First-principles data

exit-channel complex of the gas-phase Ti(CH3)Cl3 + AlI3 → Ti(CH3)Cl2I + AlClI2 ligand exchange, singlet
functional: ωB97X-D3(BJ)
r_Al–Cl (bond formed during the reaction): 2.22 angstrom
aluminum-chlorine bond order from Mayer analysis for the bond that the reaction forms: 0.74

bare Rh(111), band of the umbrella of CH3 bonded to C (2 modes per cell) at the reacting site after the step ZnEt2 → ZnEt* + Et*, 1.0 nm² cell
functional: GGA-PBEsol
remark: not checked against measurements; the product may have lower forms
IR band intensity per simulation cell (electric field along the surface normal): 3.2 km/mol

NH3 on Al/Co-terminated CoAl(110) with 6.6 preadsorbed AlCl per nm², 0.91 nm² cell
functional: optB88-vdW//rev-vdW-DF2
remark: the same calculation in rev-vdW-DF2 missed its lab check on clean surfaces
ΔE_ads (negative for stable adsorption): -0.86 eV
change in adsorbate binding energy from the clean surface (positive = weakened, negative = strengthened): 0.06 eV

O vacancy with added H and F near the interface of amorphous Al2O3 on amorphous SiO2, 0.6 Å into the amorphous Al2O3 from interface 1
functional: HSE
remark: one site in one model; not checked against measurements
binding energy of H and F relative to the free atoms (positive = bound), charge 0 in initial and final configurations: 7.62 eV
E_bind (positive = bound) referenced to single H and F atoms in vacuum, EF = EC of a-Al2O3: 7.62 eV